Computed values

1. UAl2Si [P4/mmm, #123]: r2SCAN volume 18.3 Å³ per atom
2. PtSn2O6 [P42/mnm, #136]: HSE06 calculated least direct gap 3.10 eV, calculated band gap with spin-orbit coupling 3.17 eV
3. Ti2Nb4Cd4Al2C3 [P-3m1, #164], (0001) surface plane: r2SCAN (remark: on (0001), nearest to Cd) barrier to splitting gaseous H2 in r2SCAN 1.52 eV, transition-state energy for splitting H2 in r2SCAN 1.52 eV
4. BaSnO [P4/nmm, #129], (001) surface plane: r2SCAN+rVV10 (remark: perhaps lowered by a distortion) surface energy 0.32 J/m²
5. NbO2(NO3) [P-1, #2]: rev-vdW-DF2 formation energy -1.52 eV per atom
6. Ca2AsN3 [Cmc21]: r2SCAN shear modulus 50 GPa, Young's modulus 131 GPa
7. Ti3WGe4Sb2Te2 [P4mm, #99]: r2SCAN magnetic moment 0.00 μB per atom
8. LaCoAl [C2/m, #12], (001) surface plane, spin-unpolarized: r2SCAN surface energy 0.80 J/m²
9. RbSc3O5 [C2/m, #12]: r2SCAN+rVV10 density 3.98 g/cm³, cohesive energy 6.58 eV/atom
10. Mg10Ni3O16 [C2/m, #12]: HSE06 volume 9.8 Å³ per atom
11. Mo2SiS6 [Cmm2, #35]: evGW0 calculated band gap 2.44 eV
12. Ni3GaGeSi4 [P3m1, #156], (0001) surface plane, sites: 2: RPA, on RPBE's structures adsorption energy of H in the RPA 0.05 eV, adsorption energy of CO in the RPA 0.08 eV, adsorption energy of H less that of CO in the RPA -0.03 eV
13. Zr3Sn [Cmcm, #63]: r2SCAN bulk modulus 98 GPa
14. Sr2Ca(BO3)2 [C2/m]: HSE06 calculated least direct gap 5.66 eV, density 3.99 g/cm³, energy above competing phases 10 meV/atom
15. BaTi30Mo6N39 [P-31m]: r2SCAN volume 10.3 Å³ per atom
16. ScZrTaAl3 [R3m]: a learned potential, on a structure that the potential relaxed and DFT didn't volume by a learned potential, on a structure that it relaxed and DFT didn't 18.58 Å³ per atom, formation energy by a learned potential, on a structure that it relaxed and DFT didn't -0.417 eV per atom, energy above rivals by a learned potential, on a structure that it relaxed and DFT didn't 35 meV per atom